Crystal  Space group  Case  Method  Result  observed
ordered W0.5Mo0.5GeSi (010)  Cm  6.6 Å thin film  DFT-PBE  density of electronic states g(E) within roughly 0.2 eV on either side of the Fermi level 0.773 states/eV per atom  -
Ta2CS  -  slab cut parallel to the (11-20) plane, ≈8-Å-thick layer, indices in the ordered crystal's lattice basis  DFT-PBE  density of electronic states g(E) within roughly 0.2 eV on either side of the Fermi level 0.481 states/eV per atom  -
CaF2-type cobalt disilicide  -  -  PW91  density of electronic states g(E) within roughly 0.2 eV on either side of the Fermi level 0.338 states/eV per atom; mean Fermi velocity ⟨vF⟩ 7.576 10⁵ m/s  -
NiPt2Fe (110)  Pmmm  4.3 Å thin film  DFT-PBEsol  density of electronic states g(E) within roughly 0.2 eV on either side of the Fermi level 1.212 states/eV per atom; spin polarization near the Fermi level -40.87 %; largest local spin magnetic moment μ_spin 3.142 Bohr magnetons  -
Ga2Ta3 (100)  P4/mbm  6.9 Å thin film  DFT-PBE  density of electronic states g(E) within roughly 0.2 eV on either side of the Fermi level 0.781 states/eV per atom  -
CoWB (001)  Pnma  6.6 Å thin film  DFT-PBEsol  density of electronic states g(E) within roughly 0.2 eV on either side of the Fermi level 0.887 states/eV per atom  -
PdPtSi (10-10)  P-62m  11.2 Å thin film  DFT-PBE  density of electronic states g(E) within roughly 0.2 eV on either side of the Fermi level 0.284 states/eV per atom  -
δ-SnAu (10-10)  -  15.0 Å thin film  DFT-PBE  density of electronic states g(E) within roughly 0.2 eV on either side of the Fermi level 0.438 states/eV per atom  -
SnTi3 (001)  Cmcm  7.0 Å thin film  DFT-PBE  density of electronic states g(E) within roughly 0.2 eV on either side of the Fermi level 1.817 states/eV per atom  -
copper diselenide  Pnnm  -  DFT-PBEsol  density of electronic states g(E) within roughly 0.2 eV on either side of the Fermi level 0.483 states/eV per atom  -
B2 FeV  -  -  AM05  density of electronic states g(E) within roughly 0.2 eV on either side of the Fermi level 1.347 states/eV per atom; mean Fermi velocity ⟨vF⟩ 2.736 10⁵ m/s; spin polarization near the Fermi level 60.78 %; largest local spin magnetic moment μ_spin 0.908 Bohr magnetons  ordered moment 0.9 μB (for Fe, ordered alloy, sublattice average, slight atomic disorder, neutron diffraction)
cerium trialuminide  -  slab cut parallel to the (111) plane, film thickness ~10 Å  DFT-PBEsol  density of electronic states g(E) within roughly 0.2 eV on either side of the Fermi level 1.661 states/eV per atom  -